Calculated properties

β-Si3N4 (0001) facet functionalized with NH2 at 6.0/nm² and NH at 6.0/nm², surface N atom (bonded to 2 Si, and to Si of the adsorbate; 1.4 Å below the adsorbate-free surface's top heavy atom) beside the adsorbed product of the step N-H* + N-SiHCl2* → (N)2SiHCl* + HCl (earlier: SiHCl3 binds at N-H and loses Cl as HCl), coverage 0.67 per nm²
functional: r2SCAN on r2SCAN+rVV10 geometries
remark: the product may have lower forms
N Bader charge (ground state): -2.31 e
Q_Bader of N (final state, incl. core-hole charge): -1.72 e